Simulation summary

Na2Cu2TeO6 (C2/m), neutral Na vacancy, 33-atom cell / r2SCAN+rVV10 / net spin moment of the cell: 1 μB / largest spin moment on one atom: 0.678 μB
trigonal ordered Ga0.625Al0.375Se (P3m1), cadmium on the aluminum site (site 2 of 3), substitution level 1/12 / vdW-DF / net spin moment of the cell: 0.961 μB / largest spin moment on one atom: 0.124 μB
1:2 ordered perovskite barium magnesium niobium oxide, neutral oxygen vacancy (next to 2 Nb), 30 atoms per supercell / DFT-PBEsol (remark: doubtful) / net spin moment of the cell: 0.224 μB / largest spin moment on one atom: 0.028 μB
tetragonal KFeF3 (potassium trifluoroferrate(II)) (I4/mcm), neutral potassium vacancy, 30 atoms per supercell / DFT-HSE06 / net spin moment of the cell: 25 μB / largest spin moment on one atom: 3.618 μB
tetragonal ordered HgS0.5Se0.5 (P-4m2), neutral mercury antisite on the sulfur site, 32 atoms per supercell / HSEsol / net spin moment of the cell: 0.000 μB / largest spin moment on one atom: 0.000 μB
orthorhombic ordered Ga0.25Al0.75As (Amm2), neutral aluminum antisite on the arsenic site (next to 4 Al), 32 atoms per supercell / DFT-PBEsol (remark: doubtful: the moment doesn't fit the electron count, so bands are partly filled on this k-mesh) / net spin moment of the cell: 1.284 μB / largest spin moment on one atom: 0.116 μB
trigonal In2GaAlP4 (P3m1), neutral phosphorus vacancy (next to 3 Al and 1 In), 32 atoms per supercell / DFT-PBEsol (remark: doubtful: the moment doesn't fit the electron count, so bands are partly filled on this k-mesh) / net spin moment of the cell: 0.779 μB / largest spin moment on one atom: 0.040 μB
Hf2TiSe6 (P-3m1), V substituting for Ti, 1 in 4 / PBE+D3(BJ) (remark: doubtful) / net spin moment of the cell: 1.353 μB / largest spin moment on one atom: 1.238 μB
orthorhombic ordered Ge0.25Si0.75O2 (Cmmm), nitrogen on the oxygen site (site 3 of 3), with 12.5% nitrogen / DFT-PBE / net spin moment of the cell: 1 μB
WMoSe4 (C2/m), Bi substituting for Mo, 1 in 4 / PBE+D3(BJ) (remark: doubtful) / net spin moment of the cell: 0.222 μB / largest spin moment on one atom: 0.031 μB
rock-salt PbSe (Fm-3m), neutral Se vacancy, 32-atom cell / DFT-PBE (remark: doubtful: the moment doesn't fit the electron count, so bands are partly filled on this k-mesh) / net spin moment of the cell: 0.748 μB / largest spin moment on one atom: 0.031 μB
BN (boron nitride), oxygen on the nitrogen site in a sheet, substitution level 1/16 / DFT-PBE / net spin moment of the cell: 1 μB / largest spin moment on one atom: 0.077 μB